Simulation summary

[r2SCAN meta-GGA] H_i near the HfO2/SiO2/Si0.75Ge0.25(001) interface (Si0.75Ge0.25 strained to Si), 6.6 Å from interface 4 on the Si0.75Ge0.25 side, bottom Si0.75Ge0.25(001) surface in contact with SiO2, bound to 2 Si in the +1 charge state and 1 Si in the -1 state (remark: one site in one model; shallow levels aren't counted): equilibrium trap charge state with the Fermi level at Ev of Si0.75Ge0.25 = 1 e, thermodynamically stable charge state at EF = E_CBM in Si0.75Ge0.25 = -1 e